First-principles data

amorphous Si₃N₄ with 4.3×10¹⁴ cm⁻² NH₂ and 4.3×10¹⁴ cm⁻² NH, RuO4 adsorbed on a full inhibitor layer of 2,2,6,6-tetramethyl-3,5-heptanedione (enol) (bound by Hthd + NH2* → C11H19O2* + NH3; 1.7 per nm²), 1.16 nm² supercell, gas pressure 10 Pa | transition-state theory on optB88-vdW//r2SCAN+rVV10 (remark: not checked against measurements; its electronic state is in doubt; one patch of a glass that a learned potential made; the slab has a lower form; with estimated vibrations) | log10 of the fractional coverage of physisorbed or chemisorbed intact molecules in equilibrium with the gas at 250 °C, not counting reactions: -5.8
monoclinic HfO2 (space group P21/c), interstitial Cu, charge +2, spin 1/2, about Ci symmetry, nucleus: Hf with 7 O at 2.04 to 2.23 Å and 1 Cu at 2.55 Å, 2.55 Å from the atom with the most spin, mean of 2 alike | HSE (remark: hardly checked against measurements for such a metal; the isotropic part lacks core polarization) | ¹⁷⁷Hf principal hyperfine coupling constant (smallest in magnitude): -4.99 MHz | ¹⁷⁷Hf principal hyperfine coupling constant (middle by magnitude): -5.36 MHz | hafnium-177 hyperfine interaction tensor eigenvalue farthest from zero: -6.12 MHz
SiH₂CH₃(ads) → CH₃(ads) + SiH₂(ads) on Ni(111) | rev-vdW-DF2 (remark: this method missed its lab check) | forward activation barrier from the adsorbed reactant: 1.00 eV
SiH₂CH₃* → CH₃* + SiH₂* on Si-terminated IrSi(011) (b < a < c) | RPBE//rev-vdW-DF2 | forward activation barrier from the adsorbed reactant: 0.93 eV
dried amorphous SiO2, with strained, exposed Si and 1.4 free OH per nm², reaction PH3 → PH2* + H* (opening one of the surface's Si-O bonds), 1.45 nm² cell | HSE06-D3(BJ)//r2SCAN+rVV10 (remark: not checked against measurements; one patch of a glass that a learned potential made; the slab has a lower form) | reaction energy with the products still adsorbed and the surface annealed, referenced to the separated reactants: -0.76 eV
an isolated pair of neutral Ti and La atoms, lowest electronic state found | scalar-relativistic r2SCAN | HOMO level at 0.7 Å separation: -3.31 eV | HOMO level at 0.8 Å separation: -3.03 eV | HOMO level at 0.9 Å separation: -3.04 eV | HOMO level at 1 Å separation: -3.72 eV | HOMO level at 1.1 Å separation: -3.78 eV | HOMO level at 1.2 Å separation: -3.47 eV
low-density amorphous InGaZnO₄ (4.75 g/cm³) with one O atom replaced by F, mean across 4 sites, defect anion's nearest neighbours 2 In and 1 Ga, Fermi level at Ec, referred to ½F₂ and ½O₂ | HSE (remark: a learned potential made the glass; not checked against measurements) | charged-state formation energy (q = +1): -0.51 eV
pristine RuAl (110) facet, O atom (bonded to C; one of 2 alike) of intact adsorbed Cr(CO)6, at a coverage of 1.00/nm² | PBEsol ΔSCF on r2SCAN+rVV10 geometries (remark: not checked against measurements; at best metastable, as a reacted form is lower; a charge-transfer final state, so the main line may lie higher) | O 1s BE shift (after adding the work function of the surface without adsorbates, reference: O attached to C in Cr(CO)₆ vapor): -3.03 eV
homogeneous gas reaction AlH(CH₃)₂ + OH → AlH(CH₂)(CH₃) + H₂O (abstraction route) | ωB97M-V//ωB97X-D3(BJ) | κ_Eck at 100 °C for the highest-lying TS: 1 | κ_Eck at 200 °C for the highest-lying TS: 1 | κ_Eck at 300 °C for the highest-lying TS: 1 | κ_Eck at 400 °C for the highest-lying TS: 1
the gas-phase reaction S(OMe)2 → S(OMe) + OMe | a collision-limit estimate on PBE0-D3(BJ) (remark: not checked against measurements) | upper limit of log10 k∞ (k∞ in s⁻¹) at 200 °C: -8.6 | upper limit of log10 k∞ (k∞ in s⁻¹) at 300 °C: -3.8 | upper limit of log10 k∞ (k∞ in s⁻¹) at 400 °C: -0.4
the gas-phase dissociation Cu(NMe2)2⁺ → Cu(NMe2) + NMe2⁺ | ωB97M-V//ωB97X-D3(BJ) (remark: not checked against measurements; the double hybrid and the other functionals disagree; a ground state's spin is unsure; spin-contaminated; the ion is taken intact, though it has a lower isomer) | dissociation energy (T = 0 K): 4.88 eV
La-doped tetragonal (P42/nmc) Hf₀.₅Zr₀.₅O₂ with La on 6.25% of cation sites and compensating vacancies on 1.56% of O sites, +3% biaxial strain relative to the polar phase's (111) plane, lowest-energy orientation for this phase, one Hf₁₅Zr₁₅La₂O₆₃ SQS cell | r²SCAN (remark: the same calculation in r2SCAN+rVV10 missed its lab check; the tetragonal cell is distorted, and is tetragonal only on average) | energy relative to the polar orthorhombic Pca2_1 film: 12.6 meV per formula unit